Simulation summary

1. Ag3AsS3 in R3c, holes: r2SCAN + SOC Seebeck coefficient at 600 K (doping 1e+18 per cm³) 518 μV/K, Seebeck coefficient at 600 K (doping 1e+19 per cm³) 322 μV/K, Seebeck coefficient at 600 K (doping 1e+20 per cm³) 143 μV/K, Seebeck coefficient at 600 K (doping 1e+21 per cm³) 36 μV/K